When TaNbRuCo3 in R3m (+2.4% biaxial strain in the (11-20) plane, other dimensions held) is calculated with GGA-PBEsol, the average nearest-neighbor distance is 2.526 Å, the smallest first-neighbour distance of niobium is 2.793 Å and the largest Nb–ligand distance in the first coordination shell is 3.012 Å.

When the In-Co-Sn compound In₂CoSn in P6₃/mmc is calculated with GGA-PBEsol, the calculated band gap E_g is 0.00 eV.